We ran LDA on TiC on nitride planes Al·Al·Al·Al·Al·Al·Al·Ga·Ga·Ga on GaN at +0.5% strain, In in channel plane 3 (remark: planes in order from the GaN) and found that its sheet carrier density is 5.86 10¹²/cm², its mean energy barrier height is 2.19 eV, its buckling of the flattest nitride plane is 0.55 Å, its depth of the two-dimensional electron gas is 5.58 Å and its energy difference between subbands is 0.873 eV.
We ran LDA on the −0.7%-strained heterostructure on GaN with the barrier sequence (AlN)_10(GaN)_1, a top contact of NbC and In incorporated in channel plane 4 (remark: planes in order from the GaN) and found that its sheet carrier density is 16.7 10¹²/cm², its mean energy barrier height is 2.27 eV, its buckling of the flattest nitride plane is 0.56 Å, its depth of the two-dimensional electron gas is 7.59 Å and its energy difference between subbands is 1.06 eV.
When TiN on ten monolayers of aluminum nitride on GaN strained by −1.1%, with indium in plane 2 of the channel is calculated with PBE (remark: planes in order from the GaN), the sheet carrier density is 25.5 10¹²/cm², the mean energy barrier height is 1.77 eV, the buckling of the flattest nitride plane is 0.59 Å, the depth of the two-dimensional electron gas is 3.77 Å and the energy difference between subbands is 0.935 eV.
We ran PBE on HfN on eleven AlN monolayers on GaN at a strain of −2%, with In located in channel plane 3 (remark: planes in order from the GaN) and found that its sheet carrier density is 37.0 10¹²/cm², its buckling of the flattest nitride plane is 0.60 Å, its depth of the two-dimensional electron gas is 5.85 Å and its energy difference between subbands is 1.17 eV.
We ran PBE on NbN on nitride planes Al·Al·Al·Al·Ga·Al·Al·Ga·Al·Al·Ga·Al on GaN at −0.3% strain, In in channel plane 2 (remark: planes in order from the GaN) and found that its sheet carrier density is 18.1 10¹²/cm², its mean energy barrier height is 1.40 eV, its buckling of the flattest nitride plane is 0.57 Å, its depth of the two-dimensional electron gas is 3.83 Å and its energy difference between subbands is 0.843 eV.